DFT results

| Compound | Space group | System | Method | Average DOS within approximately ±0.4 eV of the Fermi level [states/eV per atom] |
|---|---|---|---|---|
| Ga2ZnZr | #123 | neutral vacancy on the Zn sublattice, supercell of 32 atoms | r2SCAN | 0.251 |